First-principles data

## zincblende magnesium selenide (F-43m, cubic)
r2SCAN results
mean atomic volume: 26.3 Å³ per atom

## GaGe3N5 (P-6, hexagonal)
r2SCAN results
D_calc: 5.24 g/cm³
E_hull (compound itself excluded from the hull): 175 meV atom⁻¹
cohesive energy per atom: 4.37 eV/atom

## Pr3CoO6 (Cmc21, orthorhombic)
r2SCAN+U results
ΔH_f: -3.05 eV/atom

## Ca5Cr3O13 (P63/m), (11-21) surface
r2SCAN results
surface energy σ: 0.58 J/m²